Task: estimate the HSE06 on r2SCAN geometries result for an In atom (neighbours O at 2.07, 2.09, 2.10, 2.11 and 2.33 Å; nearest metal Ga at 2.99 Å; 2.66 Å from the defect) at interstitial H (charge +1; as a hydroxyl; nearest metals Ga at 2.3 Å, In at 2.4 Å, Ga at 2.5 Å, In at 2.7 Å and Ga at 2.8 Å) in amorphous In-Ga oxide (In:Ga = 1:5) (remark: such values missed their lab check, which had only other elements; a learned potential made the glass).
Answer: ¹¹⁵In nuclear quadrupole coupling constant (C_Q) 231 MHz and ηQ 0.32

Q: What does DFT (r2SCAN) give for an In atom (bonded to 6 O at 2.07 to 2.27 Å) in amorphous In-Ga-Zn-O (In:Ga:Zn = 2:3:1) (defect-free, quenched sample 3) (remark: such values missed their lab check, which had only other elements; a learned potential made the glass)?
A: The ¹¹⁵In nuclear quadrupole coupling constant (C_Q) is -78 MHz and the ηQ is 0.85.

Q: What does HSE06 on r2SCAN geometries give for an In atom (bonded to 6 O at 2.10 to 2.33 Å) in amorphous In₂O₃ (defect-free, quenched sample 5) (remark: such values missed their lab check, which had only other elements; a learned potential made the glass)?
A: The ¹¹⁵In nuclear quadrupole coupling constant (C_Q) is 207 MHz.

Q: What does HSE06 on r2SCAN geometries give for an In atom (bonded to 5 O; to 6 O without the defect; 2.46 Å from the defect) at an O vacancy holding one H (charge -1; as H on metal; the missing O was bonded to 4 In; nearest metals In at 2.0 Å, In at 2.2 Å, In at 2.3 Å, In at 2.6 Å and Zn at 3.5 Å) in amorphous In-Zn oxide (In:Zn = 2:1) (remark: such values missed their lab check, which had only other elements; a learned potential made the glass; it may ionize in a larger cell; metals trap two of the electrons, and in HSE06 such forms are almost never as stable as charge +1)?
A: The ¹¹⁵In nuclear quadrupole coupling constant (C_Q) is -122 MHz.

Task: estimate the DFT (r2SCAN) result for an In atom (bonded to 6 O at 2.16 to 2.39 Å) in amorphous In-Zn mixed oxide with a molar In-to-Zn ratio of 5:1 (defect-free, quenched sample 4) (remark: such values missed their lab check, which had only other elements; a learned potential made the glass).
Answer: ¹¹⁵In nuclear quadrupole coupling constant (C_Q) 147 MHz and ηQ 0.76

Task: estimate the HSE06 on r2SCAN geometries result for an In atom (bonded to 5 O; 3.93 Å from the defect) at two interstitial H from a split H2 (charge 0; as one H on metal and a hydroxyl; the metals nearest to either H are In at 1.9 Å, In at 2.4 Å, Ga at 2.4 Å, In at 2.5 Å and In at 2.9 Å) in amorphous In-Ga mixed oxide with a molar In-to-Ga ratio of 3:1 (remark: such values missed their lab check, which had only other elements; a learned potential made the glass).
Answer: ¹¹⁵In nuclear quadrupole coupling constant (C_Q) 315 MHz

Q: What does HSE06 on r2SCAN geometries give for an In atom (bonded to 6 O; 3.53 Å from the defect) at an O vacancy with one H 2.1 Å away (charge -1; as H on metal; the missing O was bonded to 2 Ga and 1 Zn; the metals nearest to the vacant site are Ga at 1.4 Å, Ga at 1.4 Å, Zn at 2.1 Å, In at 3.1 Å and Zn at 3.1 Å) in amorphous In-Ga-Zn-O (In:Ga:Zn = 1:1:2) (remark: such values missed their lab check, which had only other elements; a learned potential made the glass; metals trap two of the electrons, and in HSE06 such forms are almost never as stable as charge +1)?
A: The ¹¹⁵In nuclear quadrupole coupling constant (C_Q) is 196 MHz.

Q: What does DFT (r2SCAN) give for an In atom (neighbours O at 2.05, 2.14, 2.20 and 2.42 Å; H at 1.74 Å; nearest metal Ga at 3.24 Å; 1.74 Å from the defect) at an O vacancy with one H 2.1 Å away (charge -1; as H on metal; the missing O was bonded to 2 In and 1 Ga; the metals nearest to the vacant site are Ga at 1.6 Å, In at 2.0 Å, In at 2.2 Å, In at 3.7 Å and Ga at 3.7 Å) in amorphous In-Ga mixed oxide with a molar In-to-Ga ratio of 1:1 (remark: such values missed their lab check, which had only other elements; a learned potential made the glass; it may ionize in a larger cell; metals trap two of the electrons, and in HSE06 such forms are almost never as stable as charge +1)?
A: The ¹¹⁵In nuclear quadrupole coupling constant (C_Q) is -435 MHz and the ηQ is 0.26.

Q: What does HSE06 on r2SCAN geometries give for an In atom (bonded to 5 O at 2.09 to 2.20 Å) in amorphous In-Ga-Zn-O (In:Ga:Zn = 10:1:1) (defect-free, quenched sample 6) (remark: such values missed their lab check, which had only other elements; a learned potential made the glass)?
A: The ¹¹⁵In nuclear quadrupole coupling constant (C_Q) is 281 MHz.

Q: What does DFT (r2SCAN) give for an In atom (bonded to 6 O at 2.08 to 2.46 Å) in amorphous In-Ga-Zn oxide (In:Ga:Zn = 3:2:1) (defect-free, quenched sample 4) (remark: such values missed their lab check, which had only other elements; a learned potential made the glass)?
A: The ¹¹⁵In nuclear quadrupole coupling constant (C_Q) is -293 MHz and the ηQ is 0.50.

Q: What does HSE06 on r2SCAN geometries give for an In atom (bonded to 6 O; 3.79 Å from the defect) at interstitial H (charge +1; as a hydroxyl; nearest metals Zn at 2.5 Å, In at 2.7 Å, Zn at 3.0 Å, Zn at 3.1 Å and Ga at 3.4 Å) in low-density amorphous structure of InGaZnO₄ at 5.24 grams per cubic centimetre (remark: such values missed their lab check, which had only other elements; a learned potential made the glass; includes a lasting rearrangement of the glass)?
A: The ¹¹⁵In nuclear quadrupole coupling constant (C_Q) is -114 MHz.

Task: estimate the DFT (r2SCAN) result for an In atom (bonded to 6 O; 3.59 Å from the defect) at an O vacancy holding two H (charge 0; as two H on metals; the missing O was bonded to 2 Ga; nearest metals Ga at 1.7 Å, Ga at 1.9 Å, Ga at 2.6 Å, In at 3.4 Å and In at 3.5 Å) in amorphous In-Ga mixed oxide with a molar In-to-Ga ratio of 1:2 (remark: such values missed their lab check, which had only other elements; a learned potential made the glass; includes a lasting rearrangement of the glass).
Answer: ¹¹⁵In nuclear quadrupole coupling constant (C_Q) 170 MHz and ηQ 0.30

Task: estimate the HSE06 on r2SCAN geometries result for an In atom (bonded to 6 O; 3.59 Å from the defect) at an O vacancy (charge 0; the missing O was bonded to 4 Zn; nearest metals Zn at 1.7 Å, Zn at 1.7 Å, Zn at 1.8 Å, Zn at 2.4 Å and Zn at 3.2 Å) in amorphous In-Zn oxide (In:Zn = 1:5) (remark: such values missed their lab check, which had only other elements; a learned potential made the glass; the sign means little, as η is near 1).
Answer: ¹¹⁵In nuclear quadrupole coupling constant (C_Q) 202 MHz

Q: What does DFT (r2SCAN) give for an In atom (neighbours O at 2.12, 2.16, 2.19, 2.20 and 2.21 Å; H at 1.80 Å; nearest metal In at 2.96 Å; 1.8 Å from the defect) at an O vacancy holding two H (charge 0; as two H on metals; the missing O was bonded to 4 In; nearest metals In at 2.1 Å, In at 2.2 Å, In at 2.3 Å, In at 2.4 Å and Ga at 3.2 Å) in amorphous In-Ga-Zn-O (In:Ga:Zn = 4:1:1) (remark: such values missed their lab check, which had only other elements; a learned potential made the glass)?
A: The ¹¹⁵In nuclear quadrupole coupling constant (C_Q) is -180 MHz and the ηQ is 0.30.

Q: What does DFT (r2SCAN) give for an In atom (bonded to 5 O and 1 H; to 6 O without the defect; 2.18 Å from the defect) at an O vacancy holding one H (charge +1; as H on metal; the missing O was bonded to 2 In and 2 Zn; nearest metals Zn at 1.8 Å, In at 2.2 Å, In at 2.2 Å, Zn at 2.9 Å and Zn at 3.5 Å) in amorphous In-Ga-Zn oxide (In:Ga:Zn = 5:1:3) (remark: such values missed their lab check, which had only other elements; a learned potential made the glass; the sign means little, as η is near 1)?
A: The ¹¹⁵In nuclear quadrupole coupling constant (C_Q) is -198 MHz and the ηQ is 0.94.

Q: What does DFT (r2SCAN) give for an In atom (bonded to 5 O; 2.63 Å from the defect) at an O vacancy holding two H (charge +2; as one H on metal and a hydroxyl; the missing O was bonded to 2 In and 1 Ga; nearest metals Ga at 1.9 Å, In at 2.2 Å, In at 2.2 Å, In at 3.4 Å and In at 3.7 Å) in amorphous In-Ga mixed oxide with a molar In-to-Ga ratio of 2:1 (remark: such values missed their lab check, which had only other elements; a learned potential made the glass)?
A: The ¹¹⁵In nuclear quadrupole coupling constant (C_Q) is 279 MHz and the ηQ is 0.67.

Q: What does DFT (r2SCAN) give for an In atom (bonded to 6 O; to 5 O without the defect; 3.29 Å from the defect) at an O vacancy holding one H (charge +1; as H on metal; the missing O was bonded to 2 In and 2 Zn; nearest metals Zn at 1.5 Å, In at 2.2 Å, In at 2.3 Å, Zn at 2.3 Å and Zn at 3.4 Å) in amorphous In-Ga-Zn-O (In:Ga:Zn = 3:1:1) (remark: such values missed their lab check, which had only other elements; a learned potential made the glass)?
A: The ¹¹⁵In nuclear quadrupole coupling constant (C_Q) is 281 MHz and the ηQ is 0.63.

Q: What does DFT (r2SCAN) give for an In atom (bonded to 6 O; 3.83 Å from the defect) at two interstitial H from a split H2 (charge 0; as one H on metal and a hydroxyl; the metals nearest to either H are In at 1.9 Å, Zn at 2.4 Å, Zn at 2.4 Å, Zn at 2.5 Å and Zn at 2.5 Å) in amorphous In-Ga-Zn oxide (In:Ga:Zn = 2:1:2) (remark: such values missed their lab check, which had only other elements; a learned potential made the glass; the sign means little, as η is near 1)?
A: The ¹¹⁵In nuclear quadrupole coupling constant (C_Q) is -99 MHz and the ηQ is 0.91.

Q: What does DFT (r2SCAN) give for an In atom (bonded to 6 O; to 5 O without the defect; 2.96 Å from the defect) at interstitial H (charge -1; as H on metal; nearest metals Ga at 1.6 Å, Ga at 1.8 Å, Ga at 2.8 Å, In at 3.0 Å and Ga at 3.2 Å) in amorphous In-Ga-Zn-O (In:Ga:Zn = 1:2:1) (remark: such values missed their lab check, which had only other elements; a learned potential made the glass; usually not the lowest form at this charge; the sign means little, as η is near 1)?
A: The ¹¹⁵In nuclear quadrupole coupling constant (C_Q) is -240 MHz and the ηQ is 0.92.

Task: estimate the DFT (r2SCAN) result for an In atom (bonded to 6 O at 2.08 to 2.31 Å) in amorphous In-Zn mixed oxide with a molar In-to-Zn ratio of 1:2 (defect-free, quenched sample 6) (remark: such values missed their lab check, which had only other elements; a learned potential made the glass).
Answer: ¹¹⁵In nuclear quadrupole coupling constant (C_Q) -200 MHz and ηQ 0.86

Q: What does HSE06 on r2SCAN geometries give for an In atom (bonded to 5 O; 3.38 Å from the defect) at two interstitial H from a split H2 (charge 0; as one H on metal and a hydroxyl; the metals nearest to either H are In at 1.7 Å, Zn at 2.5 Å, Ga at 2.6 Å, In at 2.6 Å and Ga at 3.0 Å) in amorphous In-Ga-Zn-O (In:Ga:Zn = 2:1:1) (remark: such values missed their lab check, which had only other elements; a learned potential made the glass; the structure isn't a minimum in HSE06)?
A: The ¹¹⁵In nuclear quadrupole coupling constant (C_Q) is -537 MHz.

Task: estimate the LAK on r2SCAN geometries result for an In atom (bonded to 5 O; to 6 O without the defect; 3.79 Å from the defect) at an O vacancy (charge 0; the missing O was bonded to 2 In and 2 Zn; nearest metals In at 1.5 Å, In at 2.0 Å, Zn at 2.5 Å, Zn at 2.9 Å and Zn at 3.0 Å) in amorphous In-Zn mixed oxide with a molar In-to-Zn ratio of 1:3 (remark: such values missed their lab check, which had only other elements; a learned potential made the glass; includes a lasting rearrangement of the glass).
Answer: ¹¹⁵In nuclear quadrupole coupling constant (C_Q) 276 MHz

Task: estimate the HSE06 on r2SCAN geometries result for an In atom (bonded to 5 O; 2.51 Å from the defect) (the lower in coupling of 2 such) at interstitial H (charge -1; as H on metal; nearest metals In at 1.9 Å, In at 2.5 Å, In at 2.5 Å, Zn at 2.5 Å and Ga at 2.7 Å) in amorphous In-Ga-Zn-O (In:Ga:Zn = 2:1:3) (remark: such values missed their lab check, which had only other elements; a learned potential made the glass; usually not the lowest form at this charge; the sign means little, as η is near 1).
Answer: ¹¹⁵In nuclear quadrupole coupling constant (C_Q) -109 MHz

Q: What does DFT (r2SCAN) give for an In atom (bonded to 5 O; 3.86 Å from the defect) at an O vacancy (charge +2; the missing O was bonded to 3 In and 1 Ga; nearest metals In at 2.4 Å, In at 2.5 Å, Ga at 2.6 Å, In at 2.8 Å and Zn at 3.4 Å) in amorphous In-Ga-Zn oxide (In:Ga:Zn = 5:1:6) (remark: such values missed their lab check, which had only other elements; a learned potential made the glass; the sign means little, as η is near 1)?
A: The ¹¹⁵In nuclear quadrupole coupling constant (C_Q) is -248 MHz and the ηQ is 0.91.

Task: estimate the DFT (r2SCAN) result for an In atom (bonded to 6 O; 2.69 Å from the defect) at interstitial H (charge +1; as a hydroxyl; nearest metals Ga at 2.4 Å, In at 2.7 Å, Ga at 3.0 Å, Zn at 3.1 Å and Ga at 3.4 Å) in amorphous In-Ga-Zn-O (In:Ga:Zn = 1:4:1) (remark: such values missed their lab check, which had only other elements; a learned potential made the glass; the sign means little, as η is near 1).
Answer: ¹¹⁵In nuclear quadrupole coupling constant (C_Q) -131 MHz and ηQ 0.95